Calculated properties

formula  space group  case  functional  result
NbGe  -  (001) film, about 10 Å thick, with Mn for the outermost Nb  DFT (PBEsol)  near-Fermi-level density of states (DOS, window half-width ≈ 0.2 eV) 0.659 states/eV per atom; spin polarization near the Fermi level 4.94 %; largest atomic spin magnetic moment 3.258 μB
Pd$_{5}$Se  C2/m, No. 12  -  WC  near-Fermi-level density of states (DOS, window half-width ≈ 0.2 eV) 0.770 states/eV per atom
Hf3NbCN2  Imm2  (010) surface, 4.5 Å film  DFT (PBEsol)  near-Fermi-level density of states (DOS, window half-width ≈ 0.2 eV) 0.438 states/eV per atom
Mo$_{3}$V$_{2}$Nb$_{4}$(0001) surface  P$\bar{3}$m1, No. 164  film thickness 16.3 Å  r2SCAN+SOC  near-Fermi-level density of states (DOS, window half-width ≈ 0.2 eV) 0.893 states/eV per atom
ordered W$_{0.5}$Mo$_{0.5}$(010) surface  Cmme, No. 67  film thickness 8.9 Å  r2SCAN meta-GGA  near-Fermi-level density of states (DOS, window half-width ≈ 0.2 eV) 0.717 states/eV per atom
AlTiSiN  P63mc  -  OFR2  near-Fermi-level density of states (DOS, window half-width ≈ 0.2 eV) 0.590 states/eV per atom
TiMnIrZn  -  (110) film, about 8 Å thick, with Zr for the outermost Ti  DFT (PBEsol)  near-Fermi-level density of states (DOS, window half-width ≈ 0.2 eV) 0.852 states/eV per atom; spin polarization near the Fermi level -54.85 %; largest atomic spin magnetic moment 3.130 μB
HfZrPd4In2  P-6m2  (11-20) surface, 6.7 Å film  HSE06 hybrid DFT  near-Fermi-level density of states (DOS, window half-width ≈ 0.2 eV) 0.592 states/eV per atom